Simulation summary

compound  symmetry  functional  remark  energy of formation [eV per atom]  experiment
AuNb  Pmma  PBEsol  -  -0.16  -
Zr₂N  I4₁/amd  rev-vdW-DF2  -  -1.43  -
InMg₂  Immm  PET-OMat-S (machine-learned potential)  -  -0.08  -
ScLaN₂  P3m1  r2SCAN+SOC  -  -1.66  -
AgNi7  P4/mmm  vdW-DF-cx  doubtful: it includes the strain energy of another functional's geometry  0.10  -
VRuNiAu  Pmmm  RPA@PBEsol  doubtful: it includes the strain energy of another functional's geometry  -0.06  -
Co₃Ni₂Ag  P4/mmm  LDA  doubtful: it includes the strain energy of another functional's geometry  0.25  -
Ga₂Ni₂Ba  C2/m  rSCAN  doubtful: it includes the strain energy of another functional's geometry  -0.35  -
Sr6SnSiO2  Fm-3m  PBEsol+D3(BJ)  -  -1.71  -
NiCu₂Ir₂  R3̄m  PET-OMat-S (machine-learned potential)  -  0.09  -
NiPt₂Ge  Fmmm  LDA  -  -0.37  -
BaWSe4  I41/a  PBEsol  -  -0.76  -
RhIr₃P₄S₄  R3  WC  doubtful: it includes the strain energy of another functional's geometry  -0.84  -
Al₄Ni₂IrRh  Pmm2  r2SCAN  -  -0.87  -
Bi₂Sr₄O  I4/mmm  PBEsol  -  -1.53  -
Ga₂In₃B₂N₇  R3m  N12  doubtful: it includes the strain energy of another functional's geometry  0.10  -
NaMg2AlTe4  I-42m  PET-MAD-S 1.6 (machine-learned potential)  -  -0.96  -
ZnPtAuHf  F4̄3m  HSE06  -  -0.71  -
Ga₄B₂PSb₅  P3m1  HSE06  -  0.04  -
Ni₂TaSi₂  I4/mmm  PBEsol  -  -0.58  -
Hg₂Zn₃MgS₅Se  Cm  LDA  -  -0.74  -
ordered Sn₀.₅Si₀.₁₂₅Ge₀.₃₇₅  Pmm2  r2SCAN  -  0.10  -
HfCuN₂  I4₁/amd  PET-OMat-S (machine-learned potential)  -  -0.74  -
Cr4Zn  I4/m  r2SCAN+rVV10  doubtful: it includes the strain energy of another functional's geometry  0.36  -
V₄C₂PS  P6̄m2  SOGGA11  -  -0.92  -
Cs₃ClI₂  P3̄m1  AM05  -  -1.71  -
AuSc₂Mg  Fm3̄m  r2SCAN+SOC  -  -0.48  -
In₂Co₆CN  Fm3̄m  r2SCAN+rVV10  -  -0.01  -
AlGa₃As₃Sb  R3m  PET-OMat-S (machine-learned potential)  -  -0.29  -
Pt₂Zr₂Ca  I4/mmm  MS-B86bl  -  -0.86  -
Ag2FeSnS4  Fmm2  rev-vdW-DF2  doubtful: it includes the strain energy of another functional's geometry  -0.31  Ag2FeSnS4 (phase not stated): formation enthalpy -330.18 kJ/mol (298 K, extrapolated from 452-538 K EMF data)
Nb₂Hf₂CN  Cmmm  PBEsol  -  -0.87  -